| formula | space group | system | measured | method | remark | highest zone-center phonon frequency [cm-1] |
|---|---|---|---|---|---|---|
| CuSnO₂ | P4mm | - | - | PBE+D3(BJ) | without LO-TO splitting | 530 |
| GaB₃N₂P₂ | Imm2 | - | - | PBE+D3(BJ) | without LO-TO splitting | 1208 |
| 15R-SiC | - | under biaxial strain of +0.5% in the (0001) plane | unstrained SiC (15R, R3m): highest zone-centre phonon 965 cm⁻¹ (Raman) | DFT-PBEsol | without LO-TO splitting | 918 |
| HgO | P3221 | +1.5% biaxial strain in the (0001) plane | - | MACE-MPA-0+D3(BJ) (machine-learned potential) | without LO-TO splitting | 555 |
| ordered AlAs₀.₅Sb₀.₅ | P3m1 | at the lattice parameters of Ga₂AsSb | - | DFT-PBEsol | without LO-TO splitting | 361 |
| zinc-blende AlP | F-43m | - | zone-centre TO phonon 13.2 THz | revPBE | without LO-TO splitting | 432 |
| CaLa₂S₄ | I-42d | - | - | DFT-PBEsol | without LO-TO splitting | 287 |
| NaFeMnO₄ | Imma | - | - | PET-OMat-S (machine-learned potential) | not the ground state; without LO-TO splitting | 625 |
| Si₃CO₈ | C2 | - | - | DFT-PBEsol | without LO-TO splitting | 1175 |
| Ge₄As₂BrI | Cm | - | - | PET-MAD-S 1.6 (machine-learned potential) | without LO-TO splitting | 188 |
| ThGa₂ | I4₁/amd | - | - | MACE-MPA-0 (machine-learned potential) | without LO-TO splitting | 257 |
| AgIn | C2/m | - | - | DFT (r2SCAN) | without LO-TO splitting | 156 |
| CuZn₄O₅ | R3m | - | - | MACE-MPA-0 (machine-learned potential) | without LO-TO splitting | 512 |
| K₂NiO₂ | I4/mmm | under biaxial strain of -3% in the (001) plane | - | PET-OMat-S (machine-learned potential) | without LO-TO splitting | 768 |
| InBNAs | R3m | - | - | PET-MAD-S 1.6 (machine-learned potential) | without LO-TO splitting | 925 |
| BaSn₃ | Pm-3m | - | - | WC | without LO-TO splitting | 142 |